Calculated properties

r2SCAN-L run on Mg₄RhCu (P4/mmm, #123) finished: theoretical band gap = 0.00 eV
BEEF-vdW run on NbS₂ (R3̄m, #166), at a pressure of 1.5 GPa finished: density of states within about 0.2 eV of the Fermi energy = 0.623 states/eV per atom, Fermi-surface average of vF = 4.189 10⁵ m/s
hybrid DFT (HSE06) run on Al₂BiSbO₈ (Cmmm, #65) finished: a-axis length = 6.356 Å, length of lattice vector b = 6.483 Å, c lattice constant = 6.158 Å, calculated density = 6.711 g/cm^3, avg. NN distance rNN = 1.935 Å
DFT (r2SCAN) run on KAgF₆ (R3̄m, #166), at a pressure of 1.5 GPa finished: theoretical band gap = 1.82 eV
RPA@r2SCAN run on PSeBr (R3m, #160) (remark: doubtful: it includes the strain energy of another functional's geometry) finished: formation energy from the elements = -0.10 eV atom⁻¹
GW (G₀W₀@r2SCAN) run on CdScAlSe₃Te (P1, #1) finished: theoretical Eg (direct) = 3.229 eV
DFT (r2SCAN) run on ordered Sn₀.₁Ge₀.₃Si₀.₆ (Imm2, #44), biaxial ε∥ = +1.5%, (100) plane finished: lowest q = 0 optical phonon frequency ν_opt (minus sign if imaginary) = 60.49 1/cm
DFT-PBEsol run on Pd₃PtSi₈ (Pm3̄m, #221) finished: formation energy from the elements = -0.34 eV atom⁻¹
DFT (r2SCAN) run on ordered AlP₀.₇₅As₀.₂₅ (Amm2, #38), lattice fixed to that of Ga₄P₃As finished: avg. NN distance rNN = 2.372 Å, average nearest-neighbor distance at the 4-coordinate Al site = 2.384 Å
GAM run on ordered Na₀.₄K₀.₆Br (C2/m, #12) finished: theoretical band gap = 3.88 eV
r2SCAN+D3(BJ)-ATM run on KNaGe₂H₆ (Pm, #6) (remark: doubtful: the cell and its end members may not have kept one structure) finished: ΔH_mix relative to KGeH₃ (P21/m) and NaGeH₃ (P21/m) = 14.71 meV/atom
DFT-PBEsol run on MgLaPdAg (R3m) finished: formation energy from the elements = -0.49 eV atom⁻¹
DFT-PBEsol run on Zn₂CoSn (P6₃/mmc, #194) finished: lowest q = 0 optical phonon frequency ν_opt (minus sign if imaginary) = 66.05 1/cm
DFT (r2SCAN) run on LaPrPt₁₀ (Immm, #71) finished: formation energy from the elements = -0.84 eV atom⁻¹
HSEsol run on K3BiSe4 (Cmmm) (remark: doubtful) finished: density of states within about 0.2 eV of the Fermi energy = 0.280 states/eV per atom
DFT-PBEsol run on K₂CdBr₄ (C2/m, #12) finished: static relative permittivity = 8.7
DFT-PBEsol run on LuTlSe₂ (R3̄m, #166) finished: C33 = 84.39 GPa, C44 = 32.18 GPa, polycrystalline Poisson's ratio ν (Hill average) = 0.253, polycrystalline longitudinal elastic wave velocity vl = 3.172 km s⁻¹, transverse wave speed cT in a polycrystalline solid = 1.824 km s⁻¹, Debye temperature from elastic constants = 201.5 K
TASK run on MgSiO₃ (R32, #155) finished: conduction-band effective mass = 0.43 m_e
optB88-vdW run on HgZnSSe (Cm, #8) (remark: doubtful: the gap is so narrow that the bands may be crossed or inverted) finished: theoretical band gap = 0.11 eV
r2SCAN+SOC run on Sn7STe6 (R-3m) (remark: doubtful: it includes the strain energy of another functional's geometry) finished: formation energy from the elements = -0.26 eV atom⁻¹
DFT (r2SCAN) run on Mg₂CdZnO₄ (R3m, #160) finished: theoretical band gap = 2.04 eV
DFT (r2SCAN) run on Au2SnS2Se (Cmc21) finished: lowest q = 0 optical phonon frequency ν_opt (minus sign if imaginary) = 29.86 1/cm
DFT-PBEsol run on LiBaOH (P4/nmm, #129) finished: hole effective mass (harmonic mean over directions) = 0.903 m_e, arithmetic mean of the Voigt and Reuss shear moduli = 35.89 GPa, Hill-averaged Young's modulus = 89.08 GPa, C11 = 103.7 GPa, C12 = 54.24 GPa
hybrid DFT (HSE06) run on In₅P₃AsSb (Cm, #8), biaxial ε∥ = +2.25%, (001) plane finished: theoretical Eg (direct) = 0.536 eV
r2SCAN+D3(BJ) run on AuCu₃ (I4/mmm, #139) finished: density of states within about 0.2 eV of the Fermi energy = 0.271 states/eV per atom, Fermi-surface average of vF = 10.87 10⁵ m/s
DFT (r2SCAN) run on Nb3NiMo4 (P4/mmm) finished: density of states within about 0.2 eV of the Fermi energy = 0.725 states/eV per atom
HISS run on Sr₂NbO₄ (I4/mmm, #139) (remark: without LO-TO splitting) finished: ω_max(Γ) = 638 1/cm
PET-OMat-S (machine-learned potential) run on Ba2LaS3 (P-3m1) finished: volume = 30.2 Å³ per atom
revPBE0 run on CdZn3S3Te (Cm), +3% uniaxial strain along [100], other dimensions held finished: theoretical band gap = 1.74 eV
PET-OMAD-S (machine-learned potential) run on Ti₃LiAl₂ (Cmmm, #65) finished: lowest q = 0 optical phonon frequency ν_opt (minus sign if imaginary) = 179.7 1/cm
PET-OMAD-S (machine-learned potential) run on Hf₃MoSi₂ (Cmmm, #65) finished: volume = 17.2 Å³ per atom
HLE17 run on LiTaRuSi (F4̄3m, #216) finished: theoretical Eg (direct) = 1.493 eV